The (010) facet of ordered In0.25Al0.75N [Cm] (4.8 Å film) was studied in PBEsol, where its computed band gap equals 1.2 eV.

Within LDA, the (110) surface of Ti2CN [P4/mmm] (6.4 Å film) is found to have a density of states within about 0.2 eV of the Fermi level of 0.322 states/eV per atom.

Within PBEsol, ordered CdAs0.5P1.5 [C2] is found to have a computed band gap of 0.6 eV.

Within PET-OMat-S (machine-learned potential), a V_As^0 center (site 1 of 7) in Ga3Al4As7 [Cm] (42-atom cell, from the pure elements) is found to have a formation energy of 3.5 eV.

Within PBE, a neutral Ti vacancy (site 2 of 2) in Pb3ZrTi2O9 [P4mm] (30-atom cell) (remark: doubtful: the moment doesn't fit the electron count, so bands are partly filled on this k-mesh) is found to have a net spin moment of the cell of 1.107 μB and a largest spin moment on one atom of 0.576 μB.

ordered Zr0.5Ti0.5Te2 [P2/m] was studied in PBE+D3(BJ), where its formation energy equals -0.8 eV/atom.

A N_P center (site 5 of 6) in InGa5P6 [P1] (1 in 12) was studied in HSE06, where its computed widest gap near the Fermi level equals 0.788 eV and its computed gap between filled and empty levels equals 0.788 eV.

Within GW (G₀W₀@PBE), SrCaPbSnO6 [Cm] is found to have a computed band gap of 1.7 eV.

Within PBE, the (001) facet of sanmartinite (ZnWO4) (10.0 Å film) is found to have a computed band gap of 3.3 eV.

The (110) facet of rock-salt LiCl [Fm-3m] (3.6 Å film) was studied in HSE06, where its computed band gap equals 6.4 eV. As measured, bulk LiCl (rock salt, Fm-3m) has a band gap of 9.4 eV (mostly low-temperature values).

ZnGeFe4O8 [F-43m] was studied in rSCAN, where its net magnetic moment equals 1.3 μB/atom.

Within PBEsol, the (100) facet of antiferrodistortive SrTiO3 (8.2 Å film) is found to have a distance between the film's outermost nuclei of 7.507 Å and a shortest distance between two atoms of 1.755 Å.

Within rev-vdW-DF2, As substituting for Ge in MnP-type PtGe [Pnma] (1 in 16) (remark: doubtful: it includes the strain energy of another functional's geometry) is found to have a substitution energy of 0.6 eV.

The (110) facet of NaTl [Pm-3m] (16.3 Å film) was studied in MACE-MPA-0 (machine-learned potential), where its surface energy equals 0.3 J/m2.

Within PBEsol, Na2CeYSe4 [C2/m] is found to have a largest spin moment on one atom of 0.921 μB.

Within PBE, the (110) facet of Si (5.8 Å film, hydrogen-capped) is found to have a distance between the film's outermost nuclei other than H of 3.828 Å and a shortest distance between two atoms other than H of 2.357 Å.

Within RPBE, the (010) facet of ordered Mg0.75Zn0.25O [C2/m] (4.5 Å film) (remark: doubtful: it includes the strain energy of another functional's geometry) is found to have a surface energy of 1.8 J/m2.

A V_Al^0 center in ReO3-type AlF3 (32-atom cell, Al-rich) was studied in PBEsol, where its formation energy equals 18.0 eV.

A 2D sheet of NbZrS2Te2 [P2/m] (2 layers) was studied in LDA, where its computed band gap equals 0.0 eV.

A 2D sheet of 3R-MoSe2 (2 layers) was studied in optB88-vdW, where its electron affinity equals 4.1 eV.

NaCl-type ScSe was studied in MS2, where its computed band gap equals 0.0 eV.

Within revTPSS, the (110) facet of cubic InN (5.4 Å film) is found to have a computed band gap of 0.7 eV. In experiments on bulk InN (zincblende, F-43m), the band gap is 0.61 eV (direct).

P substituting for Sb (6-fold site) in Fe2InSb [P-6m2] (16.7% P) was studied in PBEsol, where its lattice constant a equals 5.174 Å, its lattice constant c equals 8.797 Å, its mean distance from the doped site to its 6 nearest neighbours equals 2.587 Å and its change in volume per atom equals -1.803 %.

A 2D sheet of In5GaTe4Se2 was studied in AM05, where its ionization energy equals 5.3 eV.